Computed values

Calculations on an O atom (bonded to 2 In and 1 Ga at 1.84 to 2.26 Å) in amorphous InGaZnO₄ cooled from the melt at 270 K/ps (no defects, quench #8) with r2SCAN (remark: such values missed their lab check; a learned potential made the glass) yield a ¹⁷O quadrupolar coupling constant C_Q of 4.12 MHz and an asymmetry parameter η of the electric field gradient tensor of 0.69.
With LDA, we obtain for monoclinic (P21/c) HfO2 with La on 6.25% of the cation sites and F on 3.12% of the anion sites (stress-free, one quasi-random Hf30La2O62F2 cell) an average low-frequency dielectric constant at constant strain of 18.0, a minimum principal value of the static relative permittivity tensor at fixed strain of 15.0, an intermediate principal component of the static permittivity tensor (clamped) of 18.5 and a highest principal static relative permittivity at constant strain of 20.4.